Computed values

Y3CTe2 (Immm)
functional: r2SCAN+rVV10
lightness (L*): 65
CIELAB a*: -2
color parameter b*: 1
C*: 3

BaPdPtSn (R3m)
functional: DFT-r2SCAN
lightness (L*): 75
CIELAB a*: -1
color parameter b*: 9
C*: 9

CsCd4As3 (R-3m)
functional: r2SCAN+rVV10
lightness (L*): 64
CIELAB a*: 5
color parameter b*: -10
C*: 11

Mg6PtIn2 (P-62m)
functional: DFT-r2SCAN
lightness (L*): 90
CIELAB a*: 1
color parameter b*: 1
C*: 2

LaRh3Ge2 (Imma)
functional: DFT-r2SCAN
lightness (L*): 78
CIELAB a*: 0.00
color parameter b*: 9
C*: 9

Sc3AsTe2 (C2/c)
functional: DFT-r2SCAN
lightness (L*): 59
CIELAB a*: -2
color parameter b*: -6
C*: 6

CaZn3Si2 (C2/m)
functional: DFT-r2SCAN
lightness (L*): 79
CIELAB a*: 0.00
color parameter b*: -2
C*: 2

Ti2Pt3Zn2 (R-3m)
functional: DFT-r2SCAN
lightness (L*): 74
CIELAB a*: 4
color parameter b*: 0.00
C*: 4

La4Rh12B3As (Im-3m)
functional: DFT-r2SCAN
lightness (L*): 76
CIELAB a*: 2
color parameter b*: 4
C*: 4

Mg8Cu2Ag (C2/m)
functional: DFT-r2SCAN
lightness (L*): 93
CIELAB a*: -1
color parameter b*: 0.00
C*: 1

Ba2Pt2Au (C2/c)
functional: DFT-r2SCAN
lightness (L*): 72
CIELAB a*: 1
color parameter b*: 2
C*: 2

Sc3IrGa2Al3 (P-62m)
functional: DFT-r2SCAN
lightness (L*): 79
CIELAB a*: -2
color parameter b*: 7
C*: 7

Pd6BiSe2 (I4mm)
functional: DFT-r2SCAN
lightness (L*): 81
CIELAB a*: -1
color parameter b*: 6
C*: 6

TaV2Ga2 (P4/mbm)
functional: DFT-r2SCAN
lightness (L*): 77
CIELAB a*: 1
color parameter b*: 1
C*: 1

Sc3PdAg2 (P4/mmm)
functional: DFT-r2SCAN
lightness (L*): 67
CIELAB a*: 12
color parameter b*: 8
C*: 14

Cu2FeAl (P4/mmm)
functional: DFT-r2SCAN
lightness (L*): 84
CIELAB a*: 3
color parameter b*: 0.00
C*: 3